DFT results

Q: What does PET-OMat-S (machine-learned potential) give for WNbTa₂C₃ (R3m)?
A: The C44 is 35.10 GPa, the Poisson's ratio νH in the Hill approximation is 0.367, the isotropic aggregate VP is 5.397 km/s, the polycrystalline shear wave velocity is 2.472 km/s and the Debye temperature ΘD from the average sound velocity is 360.2 K.

Q: What does HSE12+SOC give for Al₄Ir₅W (P4/mmm)?
A: The D(E) averaged from about 0.2 eV below to about 0.2 eV above EF is 0.097 states/eV per atom.